Calculated properties

[DD-PBE0 on HSE06 geometries] o-HfO2 [Pca2_1, No. 29], silicon dopant on a hafnium site neighboring a silicon dopant on a hafnium site (Si_{Hf}–Si_{Hf}), charge +1, spin 1/2, about C1 symmetry, nucleus: Hf with 7 O at 2.09 to 2.26 Å, 3.71 Å from the atom with the most spin (remark: a lower, rearranged state exists; the electron may be partly the host's own): Voronoi spin population of the atom = 0.000 electrons
[HSE06] 4H-SiC [P6_3mc, No. 186], rhodium interstitial defect (Rh_{i}), 4H polytype, charge +1, spin 1, about C3v symmetry, nucleus: Rh with 6 Si at 2.17 to 2.58 Å and 6 C at 2.18 to 2.33 Å, part of the defect and with the most spin (remark: the ground state is unsure): Voronoi spin population of the atom = 1.113 electrons, net p-electron spin within the atom's projector augmented-wave sphere = -0.004 electrons, integrated d spin density inside the atomic PAW sphere = 1.119 electrons